Simulation summary

r²SCAN run on RbK2(CO3)2 [R-3m] finished: O NQCC (absolute value) = 5.77 MHz, highest ν_NQR(O) = 1.71 MHz